First-principles data

Task: estimate the DFT (PBEsol) result for AuAg2Sn (space group I-4m2).
Answer: bulk elastic modulus 108 GPa

Q: What does DFT (PBEsol) give for Ti5MoAl2C4 (space group P3m1)?
A: The bulk elastic modulus is 180 GPa.

Q: What does DFT-LDA give for K5AuI4 (space group I4/mmm)?
A: The bulk elastic modulus is 17 GPa.

Q: What does DFT-LDA give for ordered RuAl0.75Ga0.25 (space group Im-3m)?
A: The bulk elastic modulus is 236 GPa.

Task: estimate the DFT (PBEsol) result for ullmannite-type IrSbSe (space group P213).
Answer: bulk elastic modulus 151 GPa

Q: What does DFT (PBEsol) give for YScHf2Ag2 (space group P-1)?
A: The bulk elastic modulus is 87 GPa.

Task: estimate the GFN1-xTB (tight binding) result for In2Ga3BP6 (space group Pmm2).
Answer: bulk elastic modulus 82 GPa

Q: What does DFT (PBEsol) give for FeCo2Sb (space group I4/mmm)?
A: The bulk elastic modulus is 181 GPa.